Calculated properties

formula; space group; case; theory; remark; result
fct CoPt; -; -; DFT-PBE; without LO-TO splitting; highest-frequency Γ mode without LO–TO splitting 207 cm⁻¹
α-Br₃CsPb; -; -3% uniaxial strain parallel to [110]; DFT-PBEsol; without LO-TO splitting; highest-frequency Γ mode without LO–TO splitting 109 cm⁻¹
Al₃As₂BSb₂; Pmm2; -; SevenNet-l3i5 (machine-learned potential); -; Debye characteristic temperature from elastic data 283.6 K
N₄PSc₄Ti; Cm; (100) biaxial strain, ε = -1.5%; DFT-PBEsol; -; calculated energy band gap 0.0 eV